First-principles data

Ti3In (space group Fmmm) was studied in PBEsol, where its atomic volume equals 17.5 Å³/atom.
Within r2SCAN, scandium dioxide (space group C2/m) is found to have a lowest Γ-point phonon frequency excluding acoustic modes (imaginary reported as negative) of 197.7 cm-1, an orientation-averaged phonon thermal conductivity at room temperature of 24.20 W/m-K and a direction-averaged lattice contribution to the thermal conductivity at room temperature with every element isotopically pure of 24.22 W/m-K.
cesium potassium cobalt selenide (Cs$_{2}$KCo$_{3}$Se$_{6}$) (space group C2/m) (-1.2% equibiaxial strain in (100)) was studied in r2SCAN, where its lowest Γ-point phonon frequency excluding acoustic modes (imaginary reported as negative) equals 55.21 cm-1.
Within r2SCAN, Zn$_{4}$Ag$_{3}$ intermetallic (space group I4/mmm) is found to have a calculated E$_{g}$ of 0.00 eV.
Ga$_{3}$AgAs$_{2}$Se$_{2}$ (space group P$\bar{4}$m2) was studied in SCAN, where its atomic volume equals 23.7 Å³/atom.
indium gallium aluminum antimonide (InGa$_{2}$Al$_{3}$Sb$_{6}$) (space group P3m1) was studied in HSEsol, where its calculated E$_{g}$ equals 0.79 eV.
Within N12, CaRbH$_{2}$F (space group P4/mmm) is found to have a lowest Γ-point phonon frequency excluding acoustic modes (imaginary reported as negative) of 66.60 cm-1, a mean clamped-ion dielectric constant of 2.748, a zero-frequency electronic refractive index (directional average) of 1.658 and a double refraction (n$_{e}$ − n$_{o}$) of -0.046.
Within r2SCAN, Mg$_{3}$Cd$_{3}$S$_{2}$Se$_{4}$ (space group P3m1) is found to have a lowest Γ-point phonon frequency excluding acoustic modes (imaginary reported as negative) of 24.59 cm-1.